Crystal	Symmetry	Case	Functional	Remark	Result
α-cristobalite SiO2(101) with 4.9 single silanols per nm²	-	band of the antisymmetric C-H stretch of CH3 bonded to N (the higher in wavenumber of 2 such; 9 modes per cell) at the reacting site after the step Zn-O-H* + Hf(NMe2)4 → Zn-O-Hf(NMe2)3* + HNMe2 (earlier: ZnMe2 binds at O-H and loses Me as CH4, then H2O replaces the grafted group's Me with OH, releasing CH4), 1.6 nm² cell	PBEsol	not checked against measurements; the product may have lower forms; rough, from few k-points	IR intensity per cell summed over both in-plane directions 150 km/mol
parallel-stacked bilayer WSi2N4 (AbBcBbA BcCaCcB)	-	at 2 GPa vertical pressure, sites listed from the bottom up, capitals for anions	rev-vdW-DF2 with spin-orbit coupling	not checked against measurements	computed E_gap 1.8 eV
H interstitial near the SiO2/Si(001) interface (model 2)	-	depth 0.1 Å in Si (interface 1), bonded to 2 Si in charge state +1 and to 1 Si in charge state -1	HSE06	one site in one model; a metastable level; includes a wider rearrangement of the stack; its rebonding leaves an atom further out short of a bond; this method missed its lab check	vertical charge transition level above the Si VBM (charge 0 → -1) 1.03 eV; Franck-Condon relaxation energy in charge state -1 after the vertical transition from 0 0.36 eV; offset ΔQ of the potential energy minima in the configuration coordinate diagram, 0/-1 3.0 amu^½ Å
antipolar o-ZrO2 (Pbca)	-	εxx = εyy = +3% referred to the polar phase's (101) plane, this phase's own lowest-energy orientation	PBEsol	not checked against measurements	energy above the polar Pca2_1 film -4.8 meV per formula unit
beta-Ga2O3	-	Ca_Ga–Cl_O pair, charge +1, spin 1/2, on the O site with 3 Ga at a mean 1.91 Å and the Ga site with 6 O at a mean 2.00 Å, about C1 symmetry, nucleus: O with 3 Ga at 1.86 to 1.96 Å, 2.71 Å from the atom with the most spin	HSE06	-	isotropic part of the ¹⁷O hyperfine tensor -9.94 MHz; ¹⁷O anisotropic HFCC A_aniso (A∥ = A_iso + 2A_aniso) -8.72 MHz; ¹⁷O nuclear quadrupole coupling e²Qq/h 6.74 MHz; quadrupole asymmetry parameter 0.18; spin density integrated over the atom's Voronoi cell 0.047 electrons; s contribution to the site's PAW-sphere spin magnetisation 0.002 electrons
GaP	F-43m	Ni on Ga's site at the perfect screw dislocation, Burgers vector 1/2⟨110⟩, line along ⟨110⟩, core structure: glide set, reconstructed with a double period, one defect per 15.4 Å of line	HSE06 on r2SCAN geometries	not checked against measurements	thermodynamically stable defect charge state at the core, midgap Fermi level -1 e; thermodynamically stable defect charge state in bulk, midgap Fermi level -1 e; charge transition level ε(+1/-1) at the dislocation core, relative to the bulk VBM 0.72 eV; charge transition level ε(-1/-2) at the dislocation core, relative to the bulk VBM 1.35 eV; (0/-1) transition level above the bulk valence band maximum for the defect in bulk material 0.38 eV; (-1/-2) transition level above the bulk valence band maximum for the defect in bulk material 1.64 eV
amorphous InGaZnO4 surface with OH at an areal density of 6.9 nm⁻²	-	N atom (in C4H13N2OTi; bonded to 2 C and Ti) of the adsorbed product of the step O-Ti(NMe2)3* + H2O → O-Ti(NMe2)2(OH)* + HNMe2 (earlier: Ti(NMe2)4 binds at O-H and loses NMe2 as HNMe2), 0.86 nm⁻² coverage	r2SCAN+rVV10	one small patch, and a learned potential made the glass; the surface is metastable, as it has a lower form; the product may have lower forms	N–C bond length 1.45 Å; N–Ti bond length 1.88 Å; vertical position with respect to the top non-H surface atom prior to adsorption 2.4 Å
cubic Y2O3	Ia-3	Al_Y–H_i pair, charge 0, spin 1/2, on the Y site with 6 O at a mean 2.28 Å, about C1 symmetry, nucleus: Al with 4 O at 1.85 to 1.89 Å, part of the defect, 4.0 Å from the atom with the most spin	PBEsol on HSE06 geometries	this charge is never the stable one; the isotropic part lacks core polarization	isotropic component of the aluminum-27 hyperfine interaction -0.39 MHz; ²⁷Al anisotropic hyperfine constant b (A∥ = a + 2b) 0.32 MHz
HfF4(-111)	-	ligand transfer F* + HCl → Cl* + HF, which hands Cl to a top Hf atom (originally bonded to 6 F), A = 1.78 nm² per surface cell	HSE06-D3(BJ)//r2SCAN+rVV10	not checked against measurements	initial-state adsorption energy E_ads (negative values indicate binding) -0.42 eV; energy change of reaction, separated reactants to products after desorption 0.13 eV; reaction energy before product desorption, relative to the separated reactants -0.15 eV; energy change on desorption of the gaseous product 0.28 eV
Si vacancy close to the SiO2/strained Si0.5Ge0.5(001) interface (in-plane lattice constant of Si)	-	0.9 Å into the Si0.5Ge0.5 from interface 1, at a site bonded to 1 Ge + 2 O + 1 Si	HSE06	one site in one model	total spin moment in charge state -2 0.00 Bohr magnetons; minimum O-Si distance across the vacancy (q = -2) 1.68 Å
PtAl	P213	freestanding 1.22 nm (100) film, 10 atomic layers, Al/Pt termination on both surfaces, each cut 0.92 Å above the next Al/Pt layer, ordered H adlayer on the top surface at 4.2 atoms/nm², T = 300 K, transport along the higher-conductance in-plane <100> direction	r2SCAN	not checked against measurements	conductance per unit width in the ballistic limit 4.79 G₀/nm; ballistic conductance per unit area 0.304 ×10¹⁵ S/m²; per-area ballistic conductance ratio (G/A)/(G/A)_bulk 1.51; (σ/τ)/(σ/τ)_bulk at equal constant τ 1.42; ballistic conductance normalised by that of the bare film for the same transport direction 0.976
O3* → O2* + O* on Ir(111) precovered with 7.8 CO/nm²	-	lateral cell area: 1.03 nm²	harmonic transition-state theory on optB88-vdW//rev-vdW-DF2	the same calculation in rev-vdW-DF2 missed its lab check on clean surfaces' barriers; the layer rearranges into a higher form than its reference, and a lower one may exist; no saddle, as the path falls straight to the products	log10 of the reverse rate coefficient in s⁻¹ per surface site at 300 °C, for unit coverages of the reacting species -4.3; log10 of the unblocked reaction probability per gas-surface encounter at 300 °C (no blocking by the layer) 0.0
MgO	Fm-3m	Ag on Mg's site, net spin 1 μB at charge +2 and 2 μB at charge +1	r2SCAN	one charge would lose its carrier to a band	generalized coordinate change ΔQ, charge states +2/+1 1.15 amu^½ Å; largest single-atom relaxation between charge states +2 and +1 0.11 Å
decomposition of adsorbed (CH3)3CNH2 to adsorbed CH3C(CH3)CH3 and adsorbed NH2 on Hf/N-terminated HfN(100)	-	-	r2SCAN+rVV10//rev-vdW-DF2	the same calculation in rev-vdW-DF2 missed its lab check	activation energy (Ea) relative to the adsorbed reactant state 1.20 eV; apparent activation barrier, referenced to the gas-phase reactant -0.25 eV
a-In–Ga–Zn–O with cation ratio In:Ga:Zn = 1:3:6	-	random O atom, no defects	r2SCAN with half a core hole	such values missed their lab check; a learned potential made the glass	photon energy at which the O K-edge absorption cross-section rises to 0.25 Mb (mean of 64 sites, 1 eV broadening, calibrated on the experimental ZnO peak) 532.20 eV; lowest O K-edge XAS onset energy among 64 sites (at a cross section of 0.25 Mb, broadened by 1 eV, aligned to the experimental ZnO peak) 530.78 eV; upper end of the range of oxygen K-edge onsets across 64 sites (defined at 0.25 Mb, 1 eV spectral broadening, energy axis calibrated with the measured ZnO peak) 533.55 eV; O K-edge NEXAFS onset scatter (1σ, N = 64 sites) 0.52 eV; mean E_onset at the O K edge (8 sites bonded to 2 Ga + 1 Zn, threshold 0.25 Mb, broadening 1 eV, calibrated to expt. ZnO peak) 532.63 eV; mean E_onset at the O K edge (3 sites bonded to 2 Ga + 2 Zn, threshold 0.25 Mb, broadening 1 eV, calibrated to expt. ZnO peak) 533.17 eV
a-In–Ga–Zn–O with cation ratio In:Ga:Zn = 2:1:2	-	Ga atom (bonded to 4 O; 3.57 Å from the defect) (the lower in coupling of 2 such) at an O vacancy (charge 0; the missing O was bonded to 2 In and 1 Zn; nearest metals In at 1.7 Å, In at 1.9 Å, Zn at 2.0 Å, Zn at 2.9 Å and Ga at 3.6 Å)	LAK on r2SCAN geometries	such values missed their lab check; a learned potential made the glass	NQCC C_Q for Ga-71 -16.4 MHz
4H-SiC	P63mc	Mg_Si–S_C pair, 4H polytype, charge +1, spin 1/2, on the quasi-cubic site of C and the quasi-cubic site of Si, about C1 symmetry, nucleus: Si with 4 C at 1.85 to 1.90 Å, 1.85 Å from the atom with the most spin	HSE06	-	spin density integrated over the atom's Voronoi cell 0.000 electrons; s contribution to the site's PAW-sphere spin magnetisation -0.003 electrons; spin-up minus spin-down p occupation in the atom's PAW sphere -0.007 electrons; d-orbital spin population in the atom's PAW sphere 0.008 electrons
the reaction SiH2SiH2* → 2 SiH2* on Si-terminated Mo3Si(110) precovered with 5.9 O per nm²	-	1.35 nm² cell	optB88-vdW//rev-vdW-DF2	the same calculation in rev-vdW-DF2 missed its lab check on clean surfaces' barriers; an adsorbate has partly split; the saddle has no imaginary mode on a rigid slab; the layer rearranges into a higher form than its reference, and a lower one may exist	activation energy (Ea) relative to the adsorbed reactant state 0.34 eV
V_Ge near the interface of HfO2 over SiO2 on Si0.75Ge0.25(001) biaxially strained to Si	-	interface 4 (SiO2 at the lower (001) face of Si0.75Ge0.25), 4.5 Å into Si0.75Ge0.25, bonded to 1 Ge + 3 Si	HISS	one site in one model; shallow levels aren't counted; a nearby site is lower; a lower state of another sort isn't counted	stable charge state q at EF = EV (Si0.75Ge0.25) 1 e; stable charge state at the CBM of Si0.75Ge0.25 -2 e
wurtzite GaN with Mg on 4.17% of the cation sites and Ge on 4.17% of the cation sites	-	stress-free, one quasi-random Ga44Mg2Ge2N48 cell, lowest unconstrained path found for polarization reversal in 48 formula units	HSE06 on r2SCAN+rVV10 geometries	not checked against measurements	energy barrier for polarization reversal 106.9 meV per formula unit
wurtzite AlN	P63mc	Ag on Al's site, net spin 2 μB at charge 0 and 1 μB at charge -1	HSE06	such values missed their lab check	free-to-bound emission linewidth at 0 K (electron capture in charge state 0) 0.47 eV; free-to-bound emission linewidth at 0 K (hole capture in charge state -1) 0.45 eV
sinoite (Si2N2O)	-	N_O defect, spin magnetic moments of 1 and 0 μB in charge states 0 and -1, respectively	HISS	this method missed its lab check	acceptor ionization energy (0/-) 2.67 eV; (0/-) CTL below the CBM 4.76 eV
HfZrO4	Pc	Sr_Hf–Y_Zr pair, polar o-phase, (001) planes stacked Hf/Zr/Hf/Zr, q = -1	r2SCAN	-	atoms-in-molecules (AIM) charge of one oxygen atom 1.6 Å from the defect's center -0.75 e; atoms-in-molecules (AIM) charge of one oxygen atom 2.0 Å from the defect's center -1.33 e; atoms-in-molecules (AIM) charge of one oxygen atom 2.2 Å from the defect's center -1.34 e; atoms-in-molecules (AIM) charge of one oxygen atom 2.7 Å from the defect's center -1.35 e; partial charge q from Bader analysis of one O atom 2.8 Å away from the defect center, the lower in signed value of 2 types there -1.33 e; net Bader charge of one oxygen atom located 2.8 Å from the center of the defect, for the higher-valued of 2 kinds of site there -0.75 e
PtAl2	Fm-3m	Ge_Al defect	PBEsol on r2SCAN geometries	not checked against measurements	dissolution energy of Ge with elemental bulk Ge and Al as reference states 0.59 eV
the reaction Al(CH3CH(CH2)CH3)3* → Al(CH3CH(CH2)CH3)2* + CH3CH(CH2)CH3* on Al/Sc-terminated Al3Sc(111) precovered with 5.4 I per nm²	-	2.03 nm² cell	r2SCAN+rVV10//rev-vdW-DF2	the same calculation in rev-vdW-DF2 missed its lab check on clean surfaces' barriers; the saddle has no imaginary mode on a rigid slab	activation energy (Ea) relative to the adsorbed reactant state 0.91 eV
InAl3As4	P-43m	H on As's site, an ordered alloy	r2SCAN	-	unpaired-electron count n_unp at a net charge of +2 0.0; unpaired-electron count n_unp at a net charge of 0 0.0; unpaired-electron count n_unp at a net charge of -1 1; unpaired-electron count n_unp at a net charge of -2 0.0; H local moment for q = -1 (PAW sphere) 0.00 Bohr magnetons
quartz-type GeO2	-	F_O–F_O pair, ground-state configuration in each charge state	DD-r2SCAN	the pair may not be bound; not checked against measurements	lowest diagonal component of the elastic dipole tensor in its principal axes, for charge state -2 and a Fermi level at the valence band edge (positive if it swells the crystal) -6.1 eV; median eigenvalue of Pij for q = -2 and EF = Ev (positive = lattice expansion) 1.0 eV; largest principal value of the elastic dipole tensor in charge state -2 with the Fermi level at the VBM (positive for lattice expansion) 2.2 eV
a single Ga adatom on bare β-Mo2N(001)	-	-	r2SCAN+rVV10	this method missed its lab check on metal adatoms; the slab's magnetism may be an artefact	adatom binding energy relative to the free atom (negative = bound) -3.758 eV
an N vacancy with added O near the interface of Si3N4 on Si(001)	-	0.3 Å into the amorphous Si3N4 from interface 1	r2SCAN	one site in one model; one charge is only metastable; the defect moves or rebonds away from this site; includes a wider rearrangement of the stack; the same calculation in HSE06 missed its lab check	thermodynamic charge-state transition energy (0/-1) from the top of the silicon valence band 2.08 eV
rutile TiO2	P42/mnm	Co on Ti's site, net spin 3 μB at charge +2 and 2 μB at charge +1	HSE06	the same atoms are lower as another defect; one charge is never the lowest (negative U); the carrier changes its orbital on the way; depends on the cell's size; from an extrapolated curve; such barriers missed their lab check, and real ones can be far lower	height of the crossing point above the initial-state minimum in the configuration coordinate diagram, electron capture at q = +2 0.95 eV; Marcus barrier for conduction-band electron capture by the +2 charge state 0.78 eV
clean (111) surface of Al	-	reaction AlCl3 → AlCl2* + Cl* (dissociative adsorption), lateral cell area of 1.10 nm²	transition-state theory on RPBE//r2SCAN+rVV10	r2SCAN+rVV10 missed its lab check on barriers	log10 k_ads→TS (k in s⁻¹) at 100 °C 8.6; log10 k_ads→TS (k in s⁻¹) at 200 °C 9.6; log10 k_ads→TS (k in s⁻¹) at 300 °C 10.3; log10 k_ads→TS (k in s⁻¹) at 400 °C 10.7
Mg substituting for Ir at the Σ5 (310)[001] symmetric tilt grain boundary in CsCl-type IrAl	-	one solute atom per 0.85 nm²	RPBE	not checked against measurements	lowest segregation energy, referenced to a substitutional site in bulk IrAl (negative values favour segregation) -1.06 eV